Simulation summary

Ge4Te3Se (Pm) was studied in r2SCAN+rVV10, where its total magnetic moment per atom equals 0.00 μ_B/atom.
YGaGe (Cmcm, no. 63) was studied in DFT (r2SCAN), where its ΔEf equals -0.68 eV atom⁻¹.
La4SbO4Cl (Cmmm) was studied in DFT (r2SCAN), where its rigidity modulus equals 28 GPa and its elastic modulus (E) equals 73 GPa.
Within DFT (r2SCAN), TlMnO2 (P-1, no. 2) is found to have a mean atomic volume of 17.9 Å^3/atom.
Hg3CdTe4 (P-43m, no. 215) was studied in r2SCAN+rVV10, where its calculated bandgap equals 0.00 eV.
ZnGaPS (P3m1, no. 156) was studied in DFT (r2SCAN), where its ΔEf equals -0.73 eV atom⁻¹.
Ta4CrSi3 (I4/mcm, no. 140) was studied in DFT (r2SCAN), where its maximum magnetic moment on an individual atom equals 1.95 μ_B, its magnetic polarization J equals 0.00 T, its spin polarization ratio at the Fermi energy (absolute value) equals 0.00 % and its lowest energy among non-FM spin configurations, referenced to FM equals -31 meV per magnetic atom.
Within perturbation theory (r2SCAN), Sr4Bi2Te (I-42d) (temperature: 600, bands: hse06, carriers: electrons, doping: 19) is found to have an ε∞ (AMSET input) of 8.6.
LiZrPtIn (F-43m) was studied in hybrid DFT (HSE06), where its calculated bandgap equals 1.46 eV.
Sc2TiNbCN3 (P6_3mc, no. 186) was studied in DFT (PBEsol), where its calculated bandgap equals 0.00 eV.
LiAlSiS4 (Pc, no. 7) was studied in r2SCAN+rVV10, where its mean atomic volume equals 20.8 Å^3/atom.
Within r2SCAN+rVV10, Cu3GeS4 (P-43m) is found to have a ΔEf of -0.42 eV atom⁻¹.